Calculated properties

r²SCAN run on a-Si0.69Ta0.31O1.17N0.66 (remark: a learned potential made the glass) finished: formation energy = -2.139 eV/atom
r²SCAN run on a-SiO2–La2O3–MgO (69.1 mol% SiO2, 23.5 mol% La2O3, 7.4 mol% MgO) (remark: a learned potential made the glass) finished: formation energy = -3.246 eV/atom
r2SCAN+D3 run on a-Ge12Sb19Se69 (at.%) (remark: a learned potential made the glass) finished: formation energy = -0.154 eV/atom
r2SCAN+D3 run on a-Ge25Sb24Te13.3Se37.7 (at.%) (remark: a learned potential made the glass) finished: formation energy = -0.0871 eV/atom
r2SCAN+D3 run on a-Ga6As24Te46.2S23.8 (at.%) (remark: a learned potential made the glass) finished: formation energy = -0.0487 eV/atom
r2SCAN+D3 run on a-Sb19Te81 (at.%) (remark: a learned potential made the glass) finished: formation energy = 0.0495 eV/atom
r²SCAN run on amorphous Al54Ta37Si9 oxide (remark: a learned potential made the glass) finished: formation energy = -3.028 eV/atom
r2SCAN+D3 run on a-Si19Te26.7Se54.3 (at.%) (remark: a learned potential made the glass) finished: formation energy = -0.182 eV/atom